We ran HSE06 on the (100) tetragonal Ta<sub>2</sub>RuPt surface (I4/mmm, #139) (8.1-Å-thick slab) and found that its E<sub>vac</sub> − E<sub>F</sub> is 4.58 eV.
When the (110) cubic AgCuSn surface (F-43m, #216) (10.7-Å-thick slab) is calculated with HSE06, the E<sub>vac</sub> − E<sub>F</sub> is 4.44 eV.